First-principles data

A Sb-on-Si substitution (Sb_Si) in α-quartz SiO2 (Δμ_i = 0 for all elements, relative to the elemental phases) was studied in r2SCAN with HSE06 band edges (remark: not converged with the cell's size; not checked against measurements), where its formation energy ΔE_f with the Fermi level at the center of the bandgap equals 7.01 eV and its most stable charge state with the Fermi level at midgap equals 0.00 e. Within DFT (PBEsol), the band of the antisymmetric deformation of CH3 bonded to Si (mixed with the umbrella of CH3 bonded to N; 6 modes per cell) at the reacting site after the step SiMe3(NMe2) → SiMe3* + NMe2* on pristine Si(100) in the p(2×2) asymmetric-dimer structure (simulation cell of 1.2 nm²) (remark: the product may have lower forms) is found to have an intensity-weighted centroid of the harmonic frequencies of 1367 cm⁻¹. A neutral N vacancy in Ta2N (P-31m) (the lowest of the inequivalent N sites, removed N referred to the pure element) was studied in r2SCAN+rVV10 on rescaled r2SCAN geometries (remark: not checked against measurements), where its defect formation enthalpy ΔH_f equals 3.5 eV. Within CCSD(T)//ωB97X-D3(BJ), the gas-phase reaction between HfI4 and SiH3 yielding HfI3 and SiH3I by abstraction (remark: the same calculation in ωB97M-V missed its lab check on transition metals' reaction enthalpies; strong spin-orbit coupling is left out) is found to have a molar reaction enthalpy Δ_rH at T = 298 K of 49.4 kJ/mol. Within optB88-vdW, the O2/C54-TiSi2(001) adsorption system with a bare substrate (coverage 0.64 per nm², reacted: split into 2 × O (on Si and Ti), 1 O-O bond opened) (remark: not checked against measurements; the thin slab distorts; the surface is metastable, as it has a lower form; other products may be lower) is found to have an adsorption energy with surface reaction, referenced to the gas-phase molecule (exothermic negative) of -8.57 eV. Within r2SCAN+rVV10, AlN(10-10), with one OH on each top Al and one H on each top N, after adsorbing 1.1 HCl per nm² (cell area 0.93 nm²) (remark: the starting surface has a lower form) is found to have a mean QTAIM (Bader) atomic charge of added H bonded to 1 O of 0.63 e and a mean H-O bond length for added H bonded to 1 O of 0.983 Å. Within r2SCAN meta-GGA, the asymmetrical tilt boundary (-6 6 7)/(-7 7 5) in face-centered cubic copper, tilt axis [110], misorientation 12.7° (remark: a lower structure may exist; may depend on the cell's size) is found to have an interfacial excess volume per unit area of 0.23 Å and a minimum Cu-Cu distance of 2.35 Å. the gas-phase dissociative electron attachment e⁻ + Al(OEt) → Al⁻ + OEt was studied in PBE0-D3(BJ)//ωB97X-D3(BJ) (remark: not checked against measurements; a structure keeps a stray imaginary mode), where its minimum energy thermochemically required for the reaction at 0 K equals 4.26 eV. An O atom (bonded to 3 In; 3.24 Å from the defect) at an O vacancy holding two H (charge 0; as two H on metals; the missing O was bonded to 4 In; nearest metals In at 2.0 Å, In at 2.1 Å, In at 2.9 Å, In at 3.2 Å and In at 3.6 Å) in glassy In2O3 was studied in r2SCAN meta-GGA (remark: not checked against measurements; a learned potential made the glass; the structure isn't a minimum in HSE06; with the core hole its sign may differ), where its initial-state ΔBE(O 1s) vs. the O mean in the defect-free film equals -0.54 eV and its initial-state O 1s core-level binding energy shift relative to the same atom in the defect-free structure equals -0.26 eV. polar orthorhombic (Pca21) ZrO2 with Ge on 6.25% of the cation sites ((111) layer under equibiaxial strain of -1%, one Zr30Ge2O64 special quasi-random cell, domain-wall-free polarization reversal through the tetragonal phase) was studied in r2SCAN+rVV10 (remark: not checked against measurements; the path passes a structure below both polar states), where its barrier height for polarization switching equals 13.2 meV per formula unit. Within r2SCAN+rVV10, Bi single atom on pristine 1T-phase TiS2 monolayer, free-standing (where the adatom comes to rest) is found to have a Bader effective charge of Bi, positive for electron loss of 1.25 e, a nearest-neighbor Bi–S distance of 2.54 Å and a nearest-neighbor Bi–Ti distance of 3.20 Å. A Ga atom (bonded to 4 O at 1.83 to 1.91 Å) in amorphous In-Ga-Zn-O (In:Ga:Zn = 2:3:1) (pristine, quenched model 1) was studied in r2SCAN with semicore states (remark: such values missed their lab check; a learned potential made the glass), where its ⁷¹Ga NMR quadrupolar coupling parameter C_Q equals 22.5 MHz. the Ge_Al defect in the first atomic plane of the Al-terminated (001) facet of θ-CuAl2 was studied in rev-vdW-DF2, where its height of the germanium atom over the uppermost atoms of the pristine surface equals -0.09 Å, its shift of Ge from its lattice site equals 0.23 Å, its shortest Ge–Cu distance equals 2.51 Å, its shortest Ge–Al distance equals 2.59 Å, its AIM atomic charge q_Ge equals -0.63 e and its maximum atomic displacement d_max in the host equals 0.18 Å. an Y_Hf + V_O complex at the (010)-plane 180° domain wall in Pca2₁ orthorhombic HfO2 (with tetragonal displacements inverted across the wall and no slip of the polar layers, giving local Pbca order, defect associate of charge +1 occupying (0, 0, 0) and (-0.25, -0.25, -0.25) in reduced coordinates of the nonpolar parent, 3-fold oxygen site, 53 Å² of wall per associate, wall motion taking oxygen across the cation plane) was studied in r2SCAN on r2SCAN+rVV10 geometries (remark: not checked against measurements), where its domain-wall motion barrier without the defect, for the same wall area equals 0.856 eV. Within harmonic transition-state theory on optB88-vdW//rev-vdW-DF2, CH3N(CH2)CH2* → CH3N(CH)CH2* + H* on Al/Rh-terminated RhAl(110) (remark: the same calculation in rev-vdW-DF2 missed its lab check on barriers) is found to have a base-10 logarithm of the forward reaction rate constant in s⁻¹ at 200 °C of 4.8, a base-10 logarithm of the forward reaction rate constant in s⁻¹ at 300 °C of 6.2, a base-10 logarithm of the forward reaction rate constant in s⁻¹ at 400 °C of 7.3 and a log10 of the reverse rate coefficient in s⁻¹ per surface site at 300 °C, for unit coverages of the reacting species of 5.3. a free-standing (110) film of 2 cation layers cut from tetragonal (P42/nmc) ZrO2 (indexed on a 3.6 × 3.6 × 5.2 Å cell, with 2 H2O taken up on each face per 26 Å² cell) was studied in r2SCAN+rVV10 (remark: not checked against measurements; the bare film was held to its symmetry; sensitive to the arrangement of H), where its IP − IP_bare (each from the bulk valence band edge and averaged over both faces) equals -1.43 eV. Within r2SCAN-D4//ωB97X-D3(BJ), the gas-phase electron-impact dissociative ionization RuF(NH2) + e⁻ → NH2⁺ + RuF + 2e⁻ (remark: not checked against measurements) is found to have a minimum energy thermochemically required for the reaction at 0 K of 14.56 eV. the gas-phase ion-pair formation e⁻ + BMe(NMe2) → BMe⁺ + NMe2⁻ + e⁻ was studied in ωB97M-V//ωB97X-D3(BJ) (remark: not checked against measurements), where its minimum energy thermochemically required for the reaction at 0 K equals 12.34 eV. A N–H defect pair (N_i–H_i) in m-HfO2 (total magnetization (μB): 1 for q = +1, 0 for q = 0, metastable minimum for q = +1) was studied in r2SCAN meta-GGA (remark: one charge is never the lowest (negative U); such energies were too low in their lab check), where its E_em for electron capture at q = +1 (vertical, if radiative) equals 2.32 eV. AlN (wurtzite), Be content 25% and Ge content 25% of cation sites (fully relaxed Al24Be12Ge12N48 supercell, one special quasi-random structure) was studied in r2SCAN meta-GGA, where its static dielectric constant in the c-plane, strain-clamped equals 9.21 and its ε_zz (static, z ∥ c) at constant strain equals 10.31. *Si2H6 + *Br → *SiH3SiH2 + *HBr on MoSi2(10-11) (hexagonal, Si-terminated) was studied in r2SCAN+rVV10//rev-vdW-DF2 (remark: not checked against measurements; the surface itself rearranges; a bond is so stretched that an adsorbate may be little more than its pieces), where its surface reaction energy ΔE, each adsorbate in its own cell equals 0.42 eV. Within rev-vdW-DF2//r2SCAN+rVV10, the reaction RuCp2 → Ru(C5H5)* + C5H5* (dissociative adsorption) on bare TiN(100) surface (surface supercell of 1.16 nm²) (remark: not checked against measurements) is found to have an energy of the product relative to the separated reactants of 0.07 eV and a reaction energy for the lowest-energy site found, from separated reactants to product of -1.49 eV. an O vacancy in amorphous In-Ga oxide (In:Ga = 1:2) (180-atom sample no. 3, Fermi level at the conduction band minimum, against ½O2) was studied in HSE06 hybrid DFT (remark: a learned potential made the glass; not checked against measurements), where its formation energy at the most stable site in charge state +2 equals 2.52 eV and its formation energy at the most stable site in charge state 0 equals 2.81 eV. the elementary step Ru(C2H4)* + * → Ru* + C2H4* on Ru(10-11) was studied in harmonic transition-state theory on r2SCAN+rVV10//rev-vdW-DF2 (remark: the same calculation in rev-vdW-DF2 missed its lab check on barriers; DFT didn't follow the whole path), where its base-10 logarithm of the forward reaction rate constant in s⁻¹ at 200 °C equals 9.1, its base-10 logarithm of the forward reaction rate constant in s⁻¹ at 300 °C equals 9.5, its base-10 logarithm of the forward reaction rate constant in s⁻¹ at 400 °C equals 9.9 and its log10 of the reverse rate coefficient in s⁻¹ per surface site at 300 °C, for unit coverages of the reacting species equals 8.9.